Crystal	Symmetry	Case	Theory	Remark	Result
Ta₂RuAl₃(101̄0)	P6₃/mmc, hexagonal	13.3 Å film	HSE06 hybrid DFT	-	theoretical band gap E_g 0.0 eV
Gd₃CuO₆(110)	P1̄, triclinic	5.9 Å film	DFT (PBEsol)	doubtful: the cells may differ in a second way, such as a distortion that only some of them made, so their differences needn't come from the stated change	mean nearest-neighbor separation 2.029 Å; separation of the film's two opposite outermost atomic planes 4.784 Å; minimum interatomic distance 1.823 Å
CaLa₅S₈	I4̄, tetragonal	-	r2SCAN meta-GGA	-	N(E) within ~0.4 eV of E_F 0.540 states/eV per atom
HfVGe(100)	P4/nmm, tetragonal	14.6 Å film	DFT (PBEsol)	-	surface energy 2.6 J m-2